{"compound": "CoPt₂Zn(111)", "space_group": "P4/mmm, #123", "method": "DFT-r2SCAN", "remark": "on (111), next to Co, Pt and Zn, at a higher saddle than the lowest, with the bond at 1.63 Å", "TS energy for O₂ bond scission calculated with the r2SCAN meta-GGA [eV]": -0.73}
{"compound": "K8Sc9Zr18O18N18", "space_group": "Cm", "method": "DFT-r2SCAN", "shear modulus μ [GPa]": 92, "E-modulus [GPa]": 229}